Crystal  Space group  System  Theory  Result
Pd8Au  I4/mmm  -  r²SCAN+SOC  near-Fermi-level density of states (DOS, window half-width ≈ 0.4 eV) 1.598 states/eV per atom
RuRh2Pt  I4/mmm  -  GGA-PBEsol  near-Fermi-level density of states (DOS, window half-width ≈ 0.4 eV) 1.162 states/eV per atom
NbRh  P4/mmm  Pd(Rh), dopant: Pd, 25%  rev-vdW-DF2  near-Fermi-level density of states (DOS, window half-width ≈ 0.4 eV) 0.836 states/eV per atom
Hf6N5  C2/m  neutral H interstitial, 33-atom cell  r²SCAN+SOC  near-Fermi-level density of states (DOS, window half-width ≈ 0.4 eV) 0.324 states/eV per atom
Ti3PtO  I4/mcm  V(O)[0], calculated in a cell of 40 atoms  r2SCAN meta-GGA  near-Fermi-level density of states (DOS, window half-width ≈ 0.4 eV) 0.922 states/eV per atom
Sr4HfCoO8  Cmmm  -  GGA-PBEsol  near-Fermi-level density of states (DOS, window half-width ≈ 0.4 eV) 0.306 states/eV per atom; spin polarisation in the vicinity of the Fermi level -79.74 %; largest local spin magnetic moment μ_spin 0.727 μB
Ca2Cu4Ga3Si  P-4m2  -  PBEsol+D3  near-Fermi-level density of states (DOS, window half-width ≈ 0.4 eV) 0.406 states/eV per atom
Y2ScAs2  P4/mbm  Sb(As), 1-in-12 replacement  r²SCAN+SOC  near-Fermi-level density of states (DOS, window half-width ≈ 0.4 eV) 0.685 states/eV per atom